Calculated properties

Calculations on Ag₂MnGeSe₄ (space group Pmn2₁, orthorhombic) with r2SCAN+rVV10 and PBEsol+U yield an elastic modulus c11 of 67.0 GPa, an elastic modulus c12 of 40.8 GPa, an elastic modulus c13 of 33.8 GPa, an elastic modulus c22 of 71.1 GPa, an elastic modulus c23 of 45.3 GPa and an elastic modulus c33 of 82.7 GPa.

Calculations on ZrTiN2 (space group P4/mmm) with DFT (r2SCAN) yield an elastic compliance sum S11 + S12 at 0 K of 1.63 1/TPa, an elastic compliance S13 at 0 K of -0.36 1/TPa and an elastic compliance S33 at 0 K of 1.96 1/TPa.